Computed values

crystal	space group	system	functional	remark	result	lab value
monoclinic MnNaF$_4$	P2$_1$/c	-	r2SCAN+U	the magnetic order is undecided	largest atomic magnetic moment 3.28 μ_B; saturation magnetization 0.61 T; energy of the lowest non-ferromagnetic order relative to the ferromagnetic state 0.0 meV per magnetic atom	ordered moment = 3.52 μB (for Mn, neutron diffraction)
LiBO2	Pna21	gap: HSE06, wavelength: 589, thickness: 500	r2SCAN with independent particles and HSE06's gap, at 589 nm	-	refractive index at 589 nm (for photon energies below the direct gap) 1.65; refractive-index anisotropy Δn at 589 nm (when below the direct energy gap) 0.004	-
Al2Se3	Cc	-	PBE	-	theoretical density 3.70 g/cm^3; formation energy with respect to competing phases 16 meV/atom; atomisation energy per atom 3.79 eV atom⁻¹	density = 3.91 g/cm³ (monoclinic); Al2Se3 (phase not stated): cohesive energy = 3.93 eV per atom (heats of formation)
triclinic GaSe$_4$Cl$_3$	P1	-	r2SCAN+D4	-	theoretical density 3.31 g/cm^3	-
orthorhombic Li$_2$S$_3$	Cmcm	-	r2SCAN+rVV10	-	volume 21.0 Å³ per atom	-
cubic Rh$_2$FeMn	Fm-3m	-	r2SCAN	-	shear modulus of elasticity 103 GPa; Young's modulus (Y) 263 GPa	-
M'-type TaYbO$_4$	-	-	HSE06	-	computed minimum direct band gap 4.61 eV	-
tetragonal HgLi$_4$As$_2$Se$_8$	P-4	-	r2SCAN	-	E$_f$ -0.63 eV atom⁻¹	-
hexagonal CoLuGeH$_2$	P-6m2	-	r2SCAN+rVV10	-	E$_f$ -0.50 eV atom⁻¹	-
tetragonal PCl$_5$	I4/m	-	r2SCAN+D4	-	computed minimum direct band gap 2.31 eV	-
rhombohedral AuCoCl$_3$	R-3c	-	r2SCAN	-	shear modulus of elasticity 20 GPa; Young's modulus (Y) 53 GPa	-
layered RhLiO$_2$	-	-	PBE	-	volume 9.7 Å³ per atom	-
DyMn4O8	Cm	-	r2SCAN	4f moments left out	largest atomic magnetic moment 4.03 μ_B; saturation magnetization 0.24 T; energy of the lowest non-ferromagnetic order relative to the ferromagnetic state -49 meV per magnetic atom	-
rhombohedral Ni$_3$Zn$_2$TeO$_8$	R-3m	-	r2SCAN	-	theoretical density 6.14 g/cm^3; formation energy with respect to competing phases -12 meV/atom; atomisation energy per atom 4.32 eV atom⁻¹	-
NiV2Br6	Pnnm	-	r2SCAN+rVV10	-	theoretical density 5.02 g/cm^3; atomisation energy per atom 3.65 eV atom⁻¹	-
tetragonal OsLaBH	P4/nmm	-	r2SCAN	-	volume 16.0 Å³ per atom	-
LiSi2N3	Cmc21	-	DD-r2SCANH	-	E$_g$^dir − E$_g$ (DD-r2SCANH) 0.51 eV	-
rhombohedral Pt$_3$NiCaO$_8$	R-3m	-	PBEsol+DMFT at 600 K, paramagnetic	-	largest equal-time local moment ⟨m_z²⟩^(1/2) from dynamical mean-field theory (DMFT) 1.92 μ_B; max. long-lived local moment m$_z$ (DMFT, PM phase) 1.9 μ_B; PM-phase electronic gap within DMFT 2.3 eV	-
monoclinic TiZnBi$_2$O$_6$	Cm	-	HSE06+D3	-	computed minimum direct band gap 3.86 eV; theoretical density 7.81 g/cm^3; formation energy with respect to competing phases 44 meV/atom	-
cubic CoFeLiGe	F-43m	-	PBE	-	E$_f$ -0.17 eV atom⁻¹	-
tetragonal ZrGaTe	P4/nmm	-	r2SCAN	-	E$_f$ -0.77 eV atom⁻¹	-
hexagonal RhBaO$_3$	P6$_3$/mmc	-	PBE	-	computed E$_{gap}$ 0.00 eV	-
monoclinic CuMnC$_2$O$_6$	P2$_1$/c	-	r2SCAN+U	the magnetic order is undecided	net magnetic moment μ 0.40 μB per atom	-
hexagonal SnScLi	P6$_3$/mmc	-	r2SCAN	-	largest atomic magnetic moment 0.10 μ_B; saturation magnetization 0.02 T; modulus of the electron spin polarization P(E$_F$) 13 %; energy of the lowest non-ferromagnetic order relative to the ferromagnetic state 1.3 meV per magnetic atom	-
orthorhombic GaNaCs$_2$As$_2$	Ibam	-	HSEsol	-	E$_f$ -0.60 eV atom⁻¹	-
orthorhombic NiLaCaN$_2$	Cmcm	-	r2SCAN	-	largest atomic magnetic moment 0.35 μ_B; saturation magnetization 0.06 T; modulus of the electron spin polarization P(E$_F$) 18 %; energy of the lowest non-ferromagnetic order relative to the ferromagnetic state 0.0 meV per magnetic atom	-
BaCd2Sn2	I4/mmm	-	r2SCAN	-	volume 29.7 Å³ per atom	-
Co2B2O5	C2	-	r2SCAN+U	-	E$_f$ -1.95 eV atom⁻¹	-
tetragonal Sn$_2$PtFeTa$_2$	P-4m2	-	r2SCAN	-	volume 18.8 Å³ per atom	-
orthorhombic NiBaS$_2$	I2$_1$2$_1$2$_1$	-	r2SCAN	-	net magnetic moment μ 0.00 μB per atom	-
Na2CdSn	F-43m	-	r2SCAN	-	E$_f$ -0.25 eV atom⁻¹	-
Na2SnTeO6	P21/c	-	HSE06	-	computed E$_{gap}$ 3.00 eV	-